Computed values

| compound | system | theory | remark | result |
|---|---|---|---|---|
| amorphous InGaZnO4 with a low mass density of 4.75 g cm⁻³ | O atom (neighbours In at 2.13 Å (which has 4 O), In at 2.13 Å (5 O), Zn at 2.17 Å (4 O), In at 2.27 Å (5 O); 2.28 Å from the defect) at an O vacancy (charge +2; the missing O was bonded to 3 In and 1 Ga; nearest metals In at 2.4 Å, In at 2.6 Å, Ga at 2.7 Å, In at 3.0 Å and Zn at 3.6 Å), 1 eV broadening, energy scale calibrated to ZnO's measured peak | r²SCAN with a full core hole | not checked against measurements; a learned potential made the glass; the structure isn't a minimum in HSE06; includes a lasting rearrangement of the glass | O K-edge absorption intensity at the top of peak 1 of 3 (as a cross section) 1.12 Mb; oxygen K-edge photoabsorption cross section at peak 2 of 3 0.71 Mb; O K-edge NEXAFS cross section at the 3rd of 3 maxima 0.58 Mb |
| amorphous In-Ga-Zn oxide (In:Ga:Zn = 1:2:1) | O atom (neighbours Ga at 1.80 Å (which has 4 O), Zn at 1.90 Å (4 O), Zn at 1.93 Å (4 O)), defect-free, quenched sample 6, 1 eV broadening, energy scale calibrated to ZnO's measured peak | LAK with a full core hole on r²SCAN geometries | not checked against measurements; a learned potential made the glass | O K-edge absorption intensity at the top of peak 1 of 2 (as a cross section) 1.22 Mb; oxygen K-edge photoabsorption cross section at peak 2 of 2 0.89 Mb |
| Ga2O3 with an amorphous structure | O atom (neighbours Ga at 1.82 Å (which has 4 O), Ga at 1.84 Å (5 O), Ga at 2.34 Å (4 O); 2.8 Å from the defect) at an O vacancy (charge 0; the missing O was bonded to 3 Ga; nearest metals Ga at 1.7 Å, Ga at 1.7 Å, Ga at 2.1 Å, Ga at 3.1 Å and Ga at 3.2 Å), 1 eV broadening, energy scale calibrated to ZnO's measured peak | r²SCAN with a full core hole | not checked against measurements; a learned potential made the glass | O K-edge absorption intensity at the top of peak 1 of 3 (as a cross section) 1.16 Mb; oxygen K-edge photoabsorption cross section at peak 2 of 3 0.99 Mb; O K-edge NEXAFS cross section at the 3rd of 3 maxima 0.65 Mb |
| amorphous In-Ga-Zn oxide (In:Ga:Zn = 3:2:1) | O atom (neighbours Ga at 1.85 Å (which has 4 O), Ga at 1.93 Å (5 O), In at 2.17 Å (6 O)), defect-free, quenched sample 7, 1 eV broadening, energy scale calibrated to ZnO's measured peak | LAK with a full core hole on r²SCAN geometries | not checked against measurements; a learned potential made the glass | O K-edge absorption intensity at the top of peak 1 of 3 (as a cross section) 1.17 Mb; oxygen K-edge photoabsorption cross section at peak 2 of 3 1.01 Mb; O K-edge NEXAFS cross section at the 3rd of 3 maxima 0.62 Mb |
| amorphous InGaZnO_x (In/Ga/Zn molar ratio 1/4/1) | O atom (neighbours Ga at 1.81 Å (which has 4 O), Ga at 1.86 Å (5 O), In at 2.38 Å (6 O)), defect-free, quenched sample 8, 1 eV broadening, energy scale calibrated to ZnO's measured peak | r²SCAN with a full core hole | not checked against measurements; a learned potential made the glass | absorption cross-section at the only O K-edge peak 1.26 Mb |
| non-crystalline In-Zn oxide of metal composition In:Zn = 2:1 | O atom (neighbours In at 2.07 Å (which has 5 O), In at 2.13 Å (6 O), In at 2.17 Å (5 O), In at 2.25 Å (5 O)), defect-free, quenched sample 6, 1 eV broadening, energy scale calibrated to ZnO's measured peak | r²SCAN with a full core hole | not checked against measurements; a learned potential made the glass | O K-edge absorption intensity at the top of peak 1 of 3 (as a cross section) 1.02 Mb; oxygen K-edge photoabsorption cross section at peak 2 of 3 0.78 Mb; O K-edge NEXAFS cross section at the 3rd of 3 maxima 0.42 Mb |
| amorphous In-Ga oxide (In:Ga = 1:5) | O atom (neighbours Ga at 1.93 Å (which has 5 O), Ga at 1.96 Å (4 O), In at 2.10 Å (6 O), In at 2.28 Å (6 O); 3.58 Å from the defect) at an O vacancy (charge +2; the missing O was bonded to 3 Ga; nearest metals Ga at 1.6 Å, Ga at 2.4 Å, Ga at 3.1 Å, In at 3.3 Å and Ga at 3.6 Å), 1 eV broadening, energy scale calibrated to ZnO's measured peak | LAK with a full core hole on r²SCAN geometries | not checked against measurements; a learned potential made the glass; includes a lasting rearrangement of the glass | O K-edge absorption intensity at the top of peak 1 of 4 (as a cross section) 1.17 Mb; oxygen K-edge photoabsorption cross section at peak 2 of 4 0.77 Mb; O K-edge NEXAFS cross section at the 3rd of 4 maxima 0.67 Mb; σ_abs at the 4th of 4 O K-edge maxima 0.42 Mb |
| amorphous InGaZnO_x (In/Ga/Zn molar ratio 2/1/3) | O atom (neighbours Ga at 1.85 Å (which has 4 O), Zn at 2.06 Å (3 O), In at 2.12 Å (5 O), Zn at 2.16 Å (4 O); 2.47 Å from the defect) at an O vacancy (charge 0; the missing O was bonded to 1 Ga and 2 Zn; nearest metals Ga at 1.4 Å, Zn at 1.5 Å, Zn at 2.1 Å, Zn at 3.1 Å and In at 3.5 Å), 1 eV broadening, energy scale calibrated to ZnO's measured peak | r²SCAN with half a core hole | not checked against measurements; a learned potential made the glass | O K-edge absorption intensity at the top of peak 1 of 3 (as a cross section) 0.90 Mb; oxygen K-edge photoabsorption cross section at peak 2 of 3 1.03 Mb; O K-edge NEXAFS cross section at the 3rd of 3 maxima 0.86 Mb |
| amorphous InGaZnO_x (In/Ga/Zn molar ratio 2/3/1) | O atom (neighbours Ga at 1.90 Å (which has 3 O), Zn at 1.94 Å (4 O), In at 2.13 Å (5 O); 1.94 Å from the defect) at an O vacancy (charge 0; the missing O was bonded to 2 In, 1 Ga and 1 Zn; nearest metals Ga at 1.6 Å, In at 1.7 Å, Zn at 2.1 Å, In at 2.5 Å and In at 3.5 Å), 1 eV broadening, energy scale calibrated to ZnO's measured peak | LAK with a full core hole on r²SCAN geometries | not checked against measurements; a learned potential made the glass | O K-edge absorption intensity at the top of peak 1 of 3 (as a cross section) 1.05 Mb; oxygen K-edge photoabsorption cross section at peak 2 of 3 0.82 Mb; O K-edge NEXAFS cross section at the 3rd of 3 maxima 0.49 Mb |
| non-crystalline In-Ga oxide of metal composition In:Ga = 2:1 | O atom (neighbours In at 2.12 Å (which has 5 O), In at 2.20 Å (6 O), In at 2.31 Å (6 O), In at 2.33 Å (5 O)), defect-free, quenched sample 1, 1 eV broadening, energy scale calibrated to ZnO's measured peak | LAK with a full core hole on r²SCAN geometries | not checked against measurements; a learned potential made the glass | O K-edge absorption intensity at the top of peak 1 of 3 (as a cross section) 1.31 Mb; oxygen K-edge photoabsorption cross section at peak 2 of 3 0.93 Mb; O K-edge NEXAFS cross section at the 3rd of 3 maxima 0.46 Mb |
| amorphous Ga-Zn oxide (Ga:Zn = 1:2) | O atom (of a hydroxyl; neighbours Zn at 2.03 Å (which has 4 O), Zn at 2.12 Å (4 O), Zn at 2.13 Å (4 O); H at 0.972 Å; 0.97 Å from the defect) at interstitial H (charge +1; as a hydroxyl; nearest metals Zn at 2.5 Å, Zn at 2.5 Å, Zn at 2.5 Å, Zn at 2.9 Å and Ga at 2.9 Å), 1 eV broadening, energy scale calibrated to ZnO's measured peak | r²SCAN with half a core hole | not checked against measurements; a learned potential made the glass | O K-edge absorption intensity at the top of peak 1 of 2 (as a cross section) 1.46 Mb; oxygen K-edge photoabsorption cross section at peak 2 of 2 0.57 Mb |
| amorphous InGaZnO_x (In/Ga/Zn molar ratio 1/3/2) | O atom (neighbours Zn at 1.91 Å (which has 4 O), Zn at 1.93 Å (4 O), Zn at 2.01 Å (4 O), Ga at 2.23 Å (5 O)), defect-free, quenched sample 5, 1 eV broadening, energy scale calibrated to ZnO's measured peak | r²SCAN with a full core hole | not checked against measurements; a learned potential made the glass | O K-edge absorption intensity at the top of peak 1 of 2 (as a cross section) 1.31 Mb; oxygen K-edge photoabsorption cross section at peak 2 of 2 0.76 Mb |